Task: estimate the SevenNet-0 (machine-learned potential) result for tetragonal TaVIr6Al4 (I4/mmm) (-1.2% uniaxial strain along [001]).
Answer: energy relative to the unstrained cell 0.507 meV/atom and uniaxial stress, positive in tension -0.921 GPa